First-principles data

Ti_Zr in Zr2PtSi2 (No. 12) (1 out of 14) was studied in SevenNet-0 (machine-learned potential), where its substitutional energy equals 0.46 eV.
Within optB88-vdW, V_Ge^{0} (4-fold site) in Sr2Cu4AlGe3 (No. 115) (30-atom host supercell, chemical potentials taken from the elemental phases) (remark: doubtful: it includes the strain energy of another functional's geometry) is found to have an E_f of 1.71 eV.